First-principles data

Si(001) with an overlayer of SiO2 (model 3), Si atom (bonded to 3 Si at 2.35 to 2.49 Å; 2.0 Å from the defect's centre; 7.8 Å into the Si from the interface) at a Si vacancy (charge 0; 8.8 Å into the Si from the interface) in a stack / r2SCAN ΔSCF on HSE06 geometries (remark: atoms' shifts narrowly missed their lab check; one small model of the interface; the frozen core made Si's shifts 12% too large in test molecules; not converged with the cell's size) / Si 2p core-level shift relative to the same atom in the defect-free structure -0.04 eV